DFT results

Calculations on a Ga atom (neighbours O at 1.83, 1.84, 1.85 and 1.88 Å; nearest metal Ga at 3.06 Å; 2.33 Å from the defect) at interstitial H (charge +1; as a hydroxyl; nearest metals Ga at 2.3 Å, In at 2.8 Å, In at 2.9 Å, In at 3.2 Å and In at 3.3 Å) in amorphous InGaZnO4 with a low mass density of 5.53 g cm⁻³ with r²SCAN (remark: not checked against measurements; a learned potential made the glass; without the cell's charged background, about 0.2 eV higher per unit of positive charge; with the core hole its sign may differ) yield an initial-state Ga 1s core-level binding energy shift relative to the Ga average in the defect-free film of 0.17 eV and an initial-state gallium 1s core-electron binding energy minus that of the same atom without the defect of 0.43 eV.
With r²SCAN, we obtain for a Ga atom (bonded to 4 O; to 5 O without the defect; 2.85 Å from the defect) at interstitial H (charge -1; as H on metal; nearest metals Ga at 1.6 Å, Ga at 1.9 Å, Ga at 2.8 Å, Ga at 2.9 Å and Ga at 2.9 Å) in glassy Ga2O3 (remark: not checked against measurements; a learned potential made the glass; usually not the lowest form at this charge; without the cell's charged background, about 0.2 eV higher per unit of positive charge; with the core hole its sign may differ) an initial-state Ga 1s core-level binding energy shift relative to the Ga average in the defect-free film of -0.09 eV and an initial-state gallium 1s core-electron binding energy minus that of the same atom without the defect of 0.22 eV.